According to HSE06 on r2SCAN geometries, an O atom (bonded to 3 In and 1 Ga; 2.94 Å from the defect) at interstitial H (charge -1; as a hydroxyl; nearest metals In at 2.4 Å, Zn at 2.5 Å, Ga at 2.6 Å, Zn at 2.9 Å and In at 3.0 Å) in amorphous InGaZnO4 (remark: such values missed their lab check; a learned potential made the glass; the structure isn't a minimum in HSE06; it may ionize in a larger cell; metals trap two of the electrons, and in HSE06 such forms are almost never as stable as charge +1) has a C_Q(¹⁷O) of 3.96 MHz.